Calculated properties

## C14H11ClF3N in P-1
r2SCAN+rVV10 results
Bader volume averaged over C sites: 10.0 Å³
Bader volume averaged over H sites: 5.9 Å³
Bader volume averaged over N sites: 13.2 Å³
Bader volume averaged over Cl sites: 32.9 Å³
Bader volume averaged over F sites: 15.4 Å³

## orthorhombic Ra2MnAs2 in Ibam, orthorhombic
r2SCAN+rVV10 results
Bader volume averaged over Ra sites: 34.2 Å³
Bader volume averaged over Mn sites: 14.5 Å³
Bader volume averaged over As sites: 40.0 Å³

## orthorhombic YScGa in Pnma, orthorhombic
DFT-r2SCAN results
Bader volume averaged over Y sites: 19.2 Å³
Bader volume averaged over Sc sites: 15.2 Å³
Bader volume averaged over Ga sites: 37.5 Å³

## orthorhombic TaVIrPt in Pmmm, orthorhombic
DFT-r2SCAN results
Bader volume averaged over Ta sites: 12.8 Å³
Bader volume averaged over V sites: 9.7 Å³
Bader volume averaged over Ir sites: 18.8 Å³
Bader volume averaged over Pt sites: 18.8 Å³

## Rh3BSb in P-1
DFT-r2SCAN results
Bader volume averaged over Rh sites: 15.5 Å³
Bader volume averaged over B sites: 6.5 Å³
Bader volume averaged over Sb sites: 17.1 Å³

## Zr3PdC in Cmcm
DFT-r2SCAN results
Bader volume averaged over Zr sites: 15.5 Å³
Bader volume averaged over Pd sites: 27.0 Å³
Bader volume averaged over C sites: 15.1 Å³

## tetragonal Nb4GaSi in P4/mcc, tetragonal
DFT-r2SCAN results
Bader volume averaged over Nb sites: 16.6 Å³
Bader volume averaged over Ga sites: 16.9 Å³
Bader volume averaged over Si sites: 16.5 Å³

## Y3NiIr2Al3 in P-62m
DFT-r2SCAN results
Bader volume averaged over Y sites: 14.6 Å³
Bader volume averaged over Ni sites: 26.1 Å³
Bader volume averaged over Ir sites: 31.6 Å³
Bader volume averaged over Al sites: 11.4 Å³

## rhombohedral Tl6CoCl8 in R-3m, rhombohedral
r2SCAN+U+rVV10 results
Bader volume averaged over Tl sites: 32.1 Å³
Bader volume averaged over Co sites: 11.0 Å³
Bader volume averaged over Cl sites: 30.4 Å³

## monoclinic Mg2CuAgBi2 in Pm, monoclinic
DFT-r2SCAN results
Bader volume averaged over Mg sites: 7.5 Å³
Bader volume averaged over Cu sites: 21.1 Å³
Bader volume averaged over Ag sites: 27.5 Å³
Bader volume averaged over Bi sites: 37.6 Å³

## hexagonal V4AuSnC2 in P-6m2, hexagonal
DFT-r2SCAN results
Bader volume averaged over V sites: 9.4 Å³
Bader volume averaged over Au sites: 21.5 Å³
Bader volume averaged over Sn sites: 22.0 Å³
Bader volume averaged over C sites: 11.1 Å³

## orthorhombic CsK2RhCl6 in Pmmn, orthorhombic
r2SCAN+rVV10 results
Bader volume averaged over Cs sites: 37.5 Å³
Bader volume averaged over K sites: 21.5 Å³
Bader volume averaged over Rh sites: 13.1 Å³
Bader volume averaged over Cl sites: 30.7 Å³